[r2SCAN+rVV10] unsupported 8-cation-layer (100) slab cleaved from ferroelectric o-HfO2 (Pca21), polar axis c, with 2 × (O replaced by 2 F) on each face per 25 Å² cell (remark: not checked against measurements): surface energy (mean of both faces, relative to the crystal and free HF and H2O at 0 K) = -1.1 J/m², energy relative to the bulk monoclinic (P21/c) phase and free HF and H2O at 0 K = -168.2 meV per cation, energy of the crystal that it was cut from relative to the bulk monoclinic (P21/c) phase = 44.8 meV per cation, energy change from the bare film (per O replaced by 2 F, taking up HF and giving off H2O, negative if favorable) = -2.424 eV, magnitude of the difference between its faces' vacuum levels = 0.00 eV, change in ionisation energy from the bare film (from the bulk band edge, mean of both faces) = 1.42 eV
[r2SCAN on r2SCAN+rVV10 geometries] unsupported 8-cation-layer Hf0.5Zr0.5O2 (111) slab cleaved from the monoclinic P21/c phase, Hf and Zr in alternate planes, with 4 H2O taken up on each face per 49 Å² cell (remark: the same calculation in r2SCAN+rVV10 missed its lab check): surface energy (mean of both faces, relative to the crystal and free H2O at 0 K) = -0.2 J/m², energy change from the bare film (per H2O taken up, negative if favorable) = -1.225 eV